Simulation summary

| Formula | Case | Method | Remark | 0 K thermochemical threshold energy [eV] |
|---|---|---|---|---|
| gas-phase dissociative ionization e⁻ + GeMe2(NMe2) → GeMe2⁺ + NMe2 + 2 e⁻ | - | B2GP-PLYP-D3(BJ)//ωB97X-D3(BJ) | not checked against measurements | 9.90 |
| gas-phase dissociative ionization e⁻ + GaH2(NMe2) → GaH(NMe2) + H⁺ + 2 e⁻ | - | r2SCAN-D4//ωB97X-D3(BJ) | not checked against measurements | 16.97 |
| gas-phase dissociative ionization e⁻ + Ru(allyl)Br(CO)2 → RuBr(CO)2 + allyl⁺ + 2 e⁻ | - | r2SCAN-D4//ωB97X-D3(BJ) | not checked against measurements | 10.51 |
| O⁻ + MoClBr⁺ ion-pair channel of gas-phase MoOClBr under electron impact | - | CCSD(T)//ωB97X-D3(BJ) | not checked against measurements; some of this molecule's thresholds have a large triples correction | 13.91 |
| electron-induced dipolar dissociation of gaseous Si3Cl8 into Cl⁻ and rearranged SiCl3SiCl2SiCl2⁺ | parent molecule: octachlorotrisilane | ωB97M-V//ωB97X-D3(BJ) | not checked against measurements | 7.88 |
| dissociative electron attachment to gas-phase PH2(SH) yielding H⁻ and PH(SH) | - | B2GP-PLYP-D3(BJ)//ωB97X-D3(BJ) | not checked against measurements | 2.58 |
| Ta(NH2) + O⁺ + 2e⁻ channel in the electron ionization of gas-phase TaO(NH2) | - | ωB97M-V//ωB97X-D3(BJ) | not checked against measurements; spin-contaminated | 21.65 |
| the gas-phase dissociative electron attachment e⁻ + WF5(NEtMe) → WF5 + NEtMe⁻ | - | ωB97M-V//ωB97X-D3(BJ) | not checked against measurements | 2.38 |
| the gas-phase ion-pair formation e⁻ + SeO(OH) → SeO⁺ + OH⁻ + e⁻ | - | PBE0-D3(BJ)//ωB97X-D3(BJ) | not checked against measurements | 11.11 |
| H⁻ + GaHF⁺ ion-pair channel of gas-phase GaH2F under electron impact | - | B2GP-PLYP-D3(BJ)//ωB97X-D3(BJ) | not checked against measurements | 10.67 |
| gas-phase dissociative ionization e⁻ + CrO2H(OiPr) → Cr(O)H(OiPr)⁺ + O + 2 e⁻ | - | r2SCAN-D4//ωB97X-D3(BJ) | not checked against measurements; the double hybrid and the other functionals disagree | 13.87 |
| I⁻ + Ru(CO)4⁺ ion-pair channel of gas-phase RuI(CO)4 under electron impact | - | ωB97M-V//ωB97X-D3(BJ) | not checked against measurements; far from the other functionals | 6.16 |
| gas-phase dissociative electron attachment e⁻ + SiCpH3 → SiH3 + Cp⁻ | - | B2GP-PLYP-D3(BJ)//ωB97X-D3(BJ) | not checked against measurements | 1.16 |
| gas-phase dissociative electron attachment e⁻ + HfMeF2 → HfF2⁻ + CH3 | - | r2SCAN-D4//ωB97X-D3(BJ) | not checked against measurements | 2.25 |
| the gas-phase dissociative ionization e⁻ + Fe(allyl) → Fe⁺ + allyl + 2 e⁻ | - | PBE0-D3(BJ)//ωB97X-D3(BJ) | not checked against measurements; a ground state's spin is unsure | 9.10 |
| electron attachment to an isolated Ir(SiH3)(CO)4 molecule with dissociation into neutral Ir(CO)4 and the SiH3⁻ anion | - | ωB97M-V//ωB97X-D3(BJ) | not checked against measurements | 1.58 |